NbLaCa$_{2}$O$_{6}$ (space group C2/m, No. 12); HSE06 hybrid DFT; average electron effective mass: 0.82 mₑ
Mg$_{3}$P$_{2}$ (magnesium phosphide) (space group C2/m, No. 12); DD-PBE0; calculated energy gap: 1.96 eV; vs measured: Mg3P2 (Ia-3): band gap 1.6 eV (approximate value)
Zr$_{2}$TiSe$_{3}$Te$_{2}$S (space group Cm, No. 8), same cell size and shape as HfZr$_{2}$Se$_{3}$Te$_{2}$S; r2SCAN+D3(BJ); average distance from each atom to its closest neighbor: 2.642 Å; mean distance between the titanium site and the 6 closest atoms: 2.672 Å
HfCSi$_{2}$O$_{8}$ (space group P3, No. 143); r2SCAN meta-GGA; calculated energy gap: 5.39 eV
Fe4Ni (space group I4/m); r2SCAN meta-GGA (remark: doubtful: it includes the strain energy of another functional's geometry); formation energy from the elements: -0.03 eV per atom
C$_{16}$H$_{12}$N$_{8}$Se$_{2}$ (space group P$\bar{1}$, No. 2); SOGGA (remark: doubtful: it includes the strain energy of another functional's geometry); formation energy from the elements: 0.09 eV per atom
ZnCo$_{2}$Fe (space group Fm$\bar{3}$m, No. 225); DFT (PBEsol); net magnetization: 1.19 μB/atom
TiNb2Mo3 (space group Cmmm), +0.75% biaxial strain in the (010) plane; AM05; DOS within ~0.2 eV of E$_{F}$: 1.067 states/eV per atom
Sr2ScRuO6 (space group P-1), on the lattice of Sr2LaRuO6; HSE06 hybrid DFT; net magnetization: 0.30 μB/atom
KFeSe2 (space group C2/c), +0.75% biaxial strain in the (001) plane; r2SCAN meta-GGA; average electron effective mass: 3.20 mₑ
Sr4RhAg3 (space group R-3m); HSE06 hybrid DFT; cell volume per atom: 28.9 Å^3/atom
SnCdSeTe (space group I$\bar{4}$m2, No. 119); MACE-MPA-0 (machine-learned potential) (remark: without LO-TO splitting); highest-frequency Γ mode without LO–TO splitting: 121 cm⁻¹